Computed values

According to r²SCAN+rVV10, Sr3AlP3 [No. 64] (at 300 K) has a 3rd-order/2nd-order force ratio in percent for thermal displacements with classical statistics of 19, a four-phonon share of heat-carrying phonon scattering in per cent of 6 and a coherence contribution to lattice thermal conductivity in percent of 9.